First-principles data

Compound  Symmetry  System  Theory  IP [eV]
zinc cyanamide(110)  I-42d  -  r²SCAN+rVV10  6.29
Cs7O2I3  Cmmm  (010) surface  r²SCAN+rVV10  2.70
Cs3Sc(BO3)2  P21  (001) surface  DFT-r2SCAN  3.58
ordered CdSe0.25S0.75(102)  I-42m  -  DFT-r2SCAN  6.14
K2HgZn2GeTe6(001)  C2/c  -  r²SCAN+rVV10  4.59
KCo2Te2(131)  Cmmm  -  DFT-r2SCAN  4.17
Ba3Ir2O9(01-12)  R-3c  -  DFT-r2SCAN  5.25
Rb3CuO2F2(001)  Immm  -  r²SCAN+rVV10  2.70
VO  P63/mmc  (10-10) surface  DFT-r2SCAN  3.97
Ni4O3(O2)  R-3m  (01-18) surface  r²SCAN+U  5.05
Bi3TaO7(010)  Cmcm  -  DFT-r2SCAN  4.71
BeTaN2  P63mc  (10-10) surface  DFT-r2SCAN  3.89